Simulation summary

When a free-standing (001) film of 6 cation layers cut from monoclinic (P21/c) ZrO2 (2×1 cell, bare, doped with 1 Sn for Zr per 54 Å² cell, dopants in the second cation layer) is calculated with r2SCAN+rVV10 (remark: not checked against measurements), the solution energy (taking up rutile SnO2 and giving off monoclinic ZrO2) is 0.321 eV per Sn and the doping-induced change in the vacuum level difference (dopant-side surface minus opposite surface) is 0.13 eV.